Computed values

Mg4TeSeS2 (Cm) by MS2 → CBM effective mass 0.27 mₑ